DFT results

the reaction Si2H6* → SiH3SiH2* + H* on Si-terminated Mo3Si(110) precovered with 17.7 F per nm², 1.35 nm² cell | r2SCAN+rVV10//rev-vdW-DF2 (remark: the same calculation in rev-vdW-DF2 missed its lab check on clean surfaces' barriers; the surface itself rearranges; the layer rearranges into a higher form than its reference, and a lower one may exist; it binds differently on the clean surface) | ΔETS relative to the clean surface (gas-phase reference for both) 3.92 eV
IrF6* → IrF5* + F* on Al/Ir-terminated IrAl(110) with 3.9 preadsorbed C2H5 per nm², periodic surface cell of 1.02 square nanometres | rev-vdW-DF2 (remark: this method missed its lab check on clean surfaces' barriers; the clean surface's value is doubtful) | ΔETS relative to the clean surface (gas-phase reference for both) -0.58 eV